First-principles data

| Formula | Space group | System | Method | Remark | Result |
|---|---|---|---|---|---|
| amorphous hydrogenated silicon-rich nitride (SiN:H) with 13 atomic percent hydrogen (simulation cell Si₅₂N₅₆H₁₆) | - | reaction Si-H + H2 → Si-H + H2 of one molecule with one Si-H bond, attacked Si[1H, 2N, 1Si] on a typical 1.46 Å bond, leaving H[1Si] | transition-state theory on r2SCAN+rVV10 | not checked against measurements; the glass is a bond-switching model; other bonds change too; may be several orders of magnitude too high; no tunnelling or back reaction | log10 of the rate constant in s⁻¹ (once the molecule is beside the bond, 25 °C) -32.0; log10 of the rate per bond in s⁻¹ (in equilibrium with the gas at 1 bar, 25 °C) -39.2 |
| ZrSiO4 | I41/amd | Fe on Si's site, with the pure elements as reservoirs | r2SCAN with HSE06 band edges | not checked against measurements | formation energy with Fermi level in mid gap 5.36 eV; most stable charge with Fermi level in mid gap -1 e |
| amorphous In-Ga mixed oxide with a molar In-to-Ga ratio of 2:1 | - | O atom (bonded to 2 In and 2 Ga; 3.57 Å from the defect) at an O vacancy holding one H (charge +1; as H on metal; the missing O was bonded to 2 In and 2 Ga; nearest metals Ga at 2.0 Å, In at 2.0 Å, In at 2.2 Å, Ga at 2.5 Å and Ga at 3.7 Å) | DFT (r2SCAN) | not checked against measurements; a learned potential made the glass; without the cell's charged background, about 0.2 eV higher per unit of positive charge; with the core hole its sign may differ | initial-state O 1s binding-energy shift (relative to its element's mean in the defect-free film) 0.42 eV; initial-state O 1s binding-energy shift (relative to the same atom without the defect) -0.19 eV |
| the gas-phase ion-pair formation e⁻ + ZnCl(NC4H8) → ZnCl⁻ + NC4H8⁺ (rearranged) + e⁻ | - | ligand: pyrrolidino | CCSD(T)//ωB97X-D3(BJ) | not checked against measurements | thermochemical threshold energy at 0 K 6.15 eV |
| Ge(111) with a full layer of H, one on each top Ge atom | - | etch step (*Ge)2GeI2 → the surface without it + GeI2(g) (GeI2 leaving; once the site has reacted with 1 HI), in-plane supercell area: 1.25 nm2 | RPBE//r2SCAN+rVV10 | r2SCAN+rVV10 missed its lab check on barriers; the saddle may be that of another motion | activation barrier 0.69 eV; overall barrier (largest rise from any state to a later one, desorption included) 0.70 eV |
| beta-Si3N4 | P63/m | interstitial Ta, net spin 2 μB at charge +1 and 1 μB at charge 0 | HISS | such values missed their lab check | relaxation energy (charge +1, from the geometry of charge 0) 0.67 eV; Huang Rhys factor (charge +1, from the geometry of charge 0) 9.2; effective phonon energy (charge +1, along the +1/0 configuration coordinate) 62 meV; relaxation energy (charge 0, from the geometry of charge +1) 0.62 eV; Huang Rhys factor (charge 0, from the geometry of charge +1) 8.7; effective phonon energy (charge 0, along the +1/0 configuration coordinate) 58 meV |
| cassiterite (SnO₂) | - | interstitial Fe (Feᵢ), defect charge +2, spin moment 4 μ_B, concentration 1·10²⁰ cm⁻³, neglecting scattering by free electrons and holes | PBEsol (partly with r2SCAN force constants) + T-matrix and Boltzmann transport | the same calculation in r2SCAN missed its lab check on dopants that give free carriers; the defect's scattering is probably a little low; leaves out scattering by the defect's spin or reorientation | lattice thermal conductivity at 300 K (perpendicular to c) 20.9 W/(m K); lattice thermal conductivity at 300 K (along c) 33.1 W/(m K) |
| amorphous Ga-Zn mixed oxide with a molar Ga-to-Zn ratio of 5:1 | - | O atom (neighbours Ga at 1.85 Å (which has 4 O), Ga at 1.90 Å (4 O), Ga at 1.94 Å (3 O); 2.88 Å from the defect) at an O vacancy (charge 0; the missing O was bonded to 2 Ga and 1 Zn; nearest metals Ga at 1.6 Å, Ga at 1.7 Å, Zn at 2.6 Å, Ga at 3.0 Å and Ga at 3.3 Å) | DFT (r2SCAN) | not checked against measurements; a learned potential made the glass; with the core hole its sign may differ | initial-state O 1s binding-energy shift (relative to its element's mean in the defect-free film) 0.52 eV; initial-state O 1s binding-energy shift (relative to the same atom without the defect) -0.37 eV |
| amorphous 1:3:6 indium-gallium-zinc oxide | - | Ga atom (bonded to 4 O at 1.82 to 1.91 Å), defect-free, melt-quenched sample 6 | LAK on r2SCAN geometries | such values missed their lab check; a learned potential made the glass | quadrupole coupling C_Q of ⁷¹Ga 18.6 MHz |
| SiO₂/Si(001) interface | - | Si atom (bonded to 3 Si at 2.34 to 2.40 Å and 1 As at 2.39 Å; bonded to the added As; 1.9 Å into the Si from the interface) at a Si dangling bond (backed by three Si, a model of the Pb1 centre) with As in place of the Si (charge 0; 0.5 Å into the Si from the interface) in a stack | HSE06 ΔSCF | atoms' shifts narrowly missed their lab check; one small model of the interface; the frozen core made Si's shifts 12% too large in test molecules | core-level Si 2p binding-energy shift (relative to the same atom without the defect) 0.27 eV |
| reaction Ir(Me-amd)(CO)2* → Ir(CO)2* + Me-amd* on Ir(111) precovered with 5.0 C2H5 per nm² | - | 1.61 nm² cell, Me-amd: N,N'-dimethylacetamidinate | harmonic transition-state theory on RPBE//rev-vdW-DF2 | the barrier may be far too high, as the path may not begin at the reactant's lowest pose; the saddle has no imaginary mode on a rigid slab; the saddle is mainly another motion than the bond's breaking; may be too fast, as any rise to the separated fragments isn't counted | log10 of the reaction probability per collision from the gas (300 °C, if the layer doesn't block it) -48.2 |
| amorphous 2:3:1 indium-gallium-zinc oxide | - | In atom (neighbours O at 1.99, 2.09, 2.13, 2.32 and 2.36 Å; nearest metal Zn at 3.10 Å; 4.96 Å from the defect) at an O vacancy with one H 2.3 Å away (charge 0; as H on metal; the missing O was bonded to 2 Ga and 1 Zn; the metals nearest to the vacant site are Ga at 1.6 Å, Zn at 2.6 Å, Ga at 2.9 Å, Zn at 3.4 Å and Ga at 3.4 Å) | HSE06 on r2SCAN geometries | a learned potential made the glass; this form is never the stable one in HSE06 | net s spin on the atom (in its PAW sphere) 0.001 electrons; net p spin on the atom (in its PAW sphere) 0.000 electrons; net d spin on the atom (in its PAW sphere) 0.000 electrons |
| reactant complex of the gas-phase abstraction Pt(MeCp)(CH3)3 + O → Pt(cyclo[C(CH2)CHCHCHCH])(CH3)3 + OH | - | triplet state | PBE0-D3(BJ)//ωB97X-D3(BJ) | not checked against measurements | enthalpy at 298 K relative to the separated reactants -55.8 kJ/mol |
| amorphous 2:1:1 indium-gallium-zinc oxide | - | In atom (neighbours O at 2.03, 2.13, 2.14, 2.17 and 2.23 Å; nearest metal Ga at 3.10 Å; 4.31 Å from the defect) at an O vacancy with one H 3.2 Å away (charge 0; as H on metal; the missing O was bonded to 2 Ga and 1 Zn; the metals nearest to the vacant site are Ga at 1.8 Å, In at 1.9 Å, Zn at 1.9 Å, Ga at 3.2 Å and Ga at 3.3 Å) | HSE06 on r2SCAN geometries | not checked against measurements; a learned potential made the glass; this method's Ga and In couplings were 30 to 70% too small in two measured radicals; the isotropic part lacks core polarization; this form is never the stable one in HSE06 | isotropic ¹¹⁵In hyperfine coupling 53.8 MHz; principal ¹¹⁵In hyperfine value (smallest in size) 52.3 MHz; principal ¹¹⁵In hyperfine value (middle in size) 52.7 MHz; principal ¹¹⁵In hyperfine value (largest in size) 56.4 MHz |
| hydroxylated (101) face of α-cristobalite SiO₂ with 4.9 OH nm⁻² present as single silanols | - | band of the twist of CH2 bonded to C and O (mixed with the rock of CH3 bonded to C; 3 modes per cell) at the reacting site after the step O-H* + Hf(OEt)4 → O-Hf(OEt)3* + EtOH, slab model with a cell area of 1.6 nm² | r2SCAN+rVV10 | not checked against measurements; the product may have lower forms | infrared intensity (per cell, field normal to the surface) 0.4 km/mol |
| the gas-phase ligand exchange Ti(CH3CH(CH3)O)4 + Si2H6 → TiH(CH3CH(CH3)O)3 + CH3CH(CH3)OSiH2SiH3 | - | - | transition-state theory with Eckart tunneling on PBE0-D3(BJ)//ωB97X-D3(BJ) | not checked against measurements | log10 of the rate constant in cm³ molecule⁻¹ s⁻¹ (100 °C, high-pressure limit) -22.2; log10 of the rate constant in cm³ molecule⁻¹ s⁻¹ (200 °C, high-pressure limit) -20.9; log10 of the rate constant in cm³ molecule⁻¹ s⁻¹ (300 °C, high-pressure limit) -20.0; log10 of the rate constant in cm³ molecule⁻¹ s⁻¹ (400 °C, high-pressure limit) -19.3 |
| wurtzite AlN | - | pair made of B on the Al site and a N monovacancy (B_{Al}–V_{N}), charge +1, Cs symmetry, local vibrational mode: the highest of 2 | DFT (r2SCAN) | may lie within the host's longitudinal optical band | harmonic wavenumber 950 cm-1; harmonic wavenumber (¹⁰B in place of ¹¹B at the defect's B) 978 cm-1; harmonic wavenumber (¹⁵N in place of ¹⁴N at an N 1.53 Å from the defect's B) 946 cm-1 |
| Al1 Co1 | Pm3̄m | interstitial He (Heᵢ), lowest-energy site, He coordinated by 2 Co, relative to He gas | r2SCAN+rVV10 on rescaled r2SCAN geometries | not checked against measurements; run without spin, though r2SCAN would give the crystal moments | solution energy (without zero-point energy) 5.88 eV; solution energy (with zero-point energy from r2SCAN) 5.98 eV |
| gaseous Al(tBu)3 | - | name: tris(tert-butyl)aluminium | binary-encounter-Bethe (BEB) theory on Hartree-Fock orbitals with an ωB97M-V threshold | this method missed its lab check | peak total electron-impact ionization cross section 35.6 Å² |
| c-In₂O₃ | - | Pt on the In site (Pt_{In}), In site (S₆), charge +2, total moment 1 μB, without free-carrier scattering | HSE06 (partly with r2SCAN force constants) + T-matrix and Boltzmann transport | the same calculation in r2SCAN missed its lab check on dopants that give free carriers; the defect's scattering is probably a little low; leaves out scattering by the defect's spin or reorientation | threshold defect concentration (lowering the lattice thermal conductivity at 300 K by 10%) 1.1e+20 cm⁻³ |
| one-electron aqueous reduction converting [WO₂F₂(OH)(H₂O)]⁻ into [WOF₂(OH)₃]²⁻ | - | - | r2SCAN-D4/SMD//B3LYP-D4 with 12 explicit outer waters | the method's mean absolute error on like measurements is 0.30 V | standard reduction potential vs SHE -1.04 V |
| heterobilayer of SnSSe atop SnS₂ obtained from AbC CaB stacking by shifting the upper layer 1/6 of the cell's long diagonal, S-Sn-Se from the bottom | - | sites lettered from the bottom, anions upper-case, strained to a shared lattice, AbC AbC at 1/3 | r2SCAN+rVV10 | not checked against measurements | energy relative to AbC AbC stacking 51.55 meV per unit cell; interlayer spacing between the facing atomic planes 3.470 Å; electrostatic potential step (vacuum above minus below) 300.5 mV |
| hafnon (HfSiO₄) | - | pair made of F on the O site and a Hf monovacancy (F_{O}–V_{Hf}), charge 0, spin 1/2, about C1 symmetry, nucleus: F with 1 Si at 1.62 Å and 1 Hf at 2.46 Å, part of the defect, 3.14 Å from the atom with the most spin | hybrid DFT (HSE06) | this charge is never the stable one; in a test radical the isotropic part was over 25% off the all-electron value | isotropic ¹⁹F hyperfine coupling a -0.60 MHz; axial ¹⁹F hyperfine coupling b (A∥ = a + 2b) 2.92 MHz |
| gallium dangling bond back-bonded to three nitrogen atoms near the interface of HfO₂ with the (0001) surface of GaN | - | 0.7 Å into the GaN from interface 1, the Ga face, (0001), of GaN against HfO2, total charge 0, reaction: Ga-H + H2O → Ga-OH + H2 | DFT (r2SCAN) | one path at one site in one model; not checked against measurements | forward barrier 1.28 eV; reverse barrier 1.27 eV; reaction energy (final less initial state) 0.00 eV |